Simulation summary

Formula & Theory & Remark & Result \\
\hline
crystalline MoTaN2 on amorphous ZrO2 with 4.5 O/nm² between them & r²SCAN & a learned potential made the glass & vacuum work function of the separated metal slab 6.037 eV \\
Bi₃Mn/a-ZrO₂ & r²SCAN & a learned potential made the glass & vacuum work function of the separated metal slab 4.055 eV; rigid work of separation 0.245 J/m² \\
crystalline W₃HfN₄/a-HfSiO₄, with 7 O/nm² at the interface & r²SCAN & a learned potential made the glass & vacuum work function of the separated metal slab 5.415 eV \\
crystalline ZrN/a-HfSiO₄ & r²SCAN & a learned potential made the glass & vacuum work function of the separated metal slab 2.165 eV; rigid work of separation 1.446 J/m² \\
largely disordered Hf₃Ba/a-ZrO₂, with 7 O/nm² at the interface & r²SCAN & a learned potential made the glass & vacuum work function of the separated metal slab 2.854 eV \\
Zr₃Fe/a-HfO₂ & r²SCAN & a learned potential made the glass & vacuum work function of the separated metal slab 3.438 eV; rigid work of separation 3.606 J/m² \\
crystalline Sr/a-HfSiO₄ & r²SCAN & a learned potential made the glass & vacuum work function of the separated metal slab 2.584 eV; rigid work of separation 3.001 J/m² \\
Ni₃Au/a-Al₂O₃ & r²SCAN & a learned potential made the glass & vacuum work function of the separated metal slab 4.706 eV; rigid work of separation 0.852 J/m² \\
crystalline W3Al on amorphous ZrO2 with 2 O/nm² between them & r²SCAN & a learned potential made the glass & vacuum work function of the separated metal slab 4.926 eV; rigid work of separation 3.695 J/m² \\
IrMo on amorphous HfO2 & r²SCAN & a learned potential made the glass & vacuum work function of the separated metal slab 4.252 eV; rigid work of separation 2.703 J/m² \\
Fe₃Sc/a-ZrO₂ & r²SCAN & a learned potential made the glass & vacuum work function of the separated metal slab 3.222 eV; rigid work of separation 4.014 J/m² \\
Pt₃Ir/a-Al₂O₃ & r²SCAN & a learned potential made the glass & vacuum work function of the separated metal slab 5.369 eV; rigid work of separation 1.186 J/m² \\
crystalline Ta₃YN₄/a-ZrO₂ & r²SCAN & a learned potential made the glass & vacuum work function of the separated metal slab 3.015 eV; rigid work of separation 1.846 J/m² \\
crystalline Ti₃YC₄/a-Al₂O₃, with 7 O/nm² at the interface & r²SCAN & a learned potential made the glass & vacuum work function of the separated metal slab 4.337 eV \\
V₃Mn/a-ZrO₂ & r²SCAN & a learned potential made the glass & vacuum work function of the separated metal slab 3.904 eV; rigid work of separation 3.638 J/m² \\
crystalline Cr on amorphous ZrO2 with 7 O/nm² between them & r²SCAN & a learned potential made the glass & vacuum work function of the separated metal slab 5.597 eV; rigid work of separation 2.221 J/m² \\
crystalline Ti₃ZrC₄/a-HfSiO₄ & r²SCAN & a learned potential made the glass & vacuum work function of the separated metal slab 4.205 eV; rigid work of separation 1.125 J/m² \\
IrMg/a-Al₂O₃ & r²SCAN & a learned potential made the glass & vacuum work function of the separated metal slab 3.266 eV; rigid work of separation 2.118 J/m² \\
crystalline TaWN2 on amorphous Al2O3 & r²SCAN & a learned potential made the glass & vacuum work function of the separated metal slab 5.033 eV; rigid work of separation 1.254 J/m² \\
crystalline Ta₃Zr/a-ZrO₂ & r²SCAN & a learned potential made the glass & vacuum work function of the separated metal slab 4.346 eV; rigid work of separation 3.792 J/m² \\
AlV/a-ZrO₂ & r²SCAN & a learned potential made the glass & vacuum work function of the separated metal slab 4.123 eV; rigid work of separation 2.267 J/m² \\
crystalline Hf₃ZrN₄/a-HfO₂, with 7 O/nm² at the interface & r²SCAN & a learned potential made the glass & vacuum work function of the separated metal slab 5.164 eV \\
Sr3Mo on amorphous ZrO2 & r²SCAN & a learned potential made the glass & vacuum work function of the separated metal slab 2.763 eV \\
Y₃Tl/a-HfSiO₄ & r²SCAN & a learned potential made the glass & vacuum work function of the separated metal slab 2.864 eV \\